Computed values

w-AlN, Ge_Al-Hf_Al, charge -1, spin 1/2, about Cs symmetry, nucleus: N with 4 Al at 1.89 to 1.91 Å, 3.5 Å from the atom with the most spin, mean of 2 alike | DFT-HSE06 | isotropic ¹⁴N hfcc 6.31 MHz | dipolar hyperfine coupling T of ¹⁴N (A∥ = A_iso + 2T) 0.54 MHz | ¹⁴N nuclear quadrupole coupling constant 0.17 MHz | quadrupole asymmetry parameter 0.58 | site spin magnetisation (Voronoi-cell integration) 0.022 electrons | site-projected net spin of s character (PAW sphere) 0.002 electrons
wurtzite GaN (No. 186), Au_i, charge +2, spin 1/2, about Cs symmetry, nucleus: N with 4 Ga at 1.92 to 1.95 Å, 2.91 Å from the atom with the most spin, mean of 2 alike | DD-PBE0 on HSE06 geometries | isotropic ¹⁴N hfcc 3.60 MHz | dipolar hyperfine coupling T of ¹⁴N (A∥ = A_iso + 2T) 1.88 MHz | site spin magnetisation (Voronoi-cell integration) 0.032 electrons
h-BN (No. 194), Be_B-Va_B, at the measured lattice, charge -1, spin 1/2, about C1 symmetry, nucleus: N with 3 B at 1.43 to 1.45 Å, 2.36 Å from the atom with the most spin | PBEsol on HSE06 geometries | isotropic ¹⁴N hfcc 12.6 MHz | dipolar hyperfine coupling T of ¹⁴N (A∥ = A_iso + 2T) 3.07 MHz | ¹⁴N nuclear quadrupole coupling constant 0.35 MHz | site spin magnetisation (Voronoi-cell integration) 0.050 electrons
β-Si3N4 (P63/m), Bi on Si's site, charge -2, spin 1/2, about Cs symmetry, nucleus: N with 2 Si at 1.67 Å and 1 Bi at 2.17 Å, 2.17 Å from the atom with the most spin | PBEsol on HSE06 geometries | isotropic ¹⁴N hfcc -1.15 MHz | dipolar hyperfine coupling T of ¹⁴N (A∥ = A_iso + 2T) 1.08 MHz | ¹⁴N nuclear quadrupole coupling constant -1.38 MHz | site spin magnetisation (Voronoi-cell integration) 0.019 electrons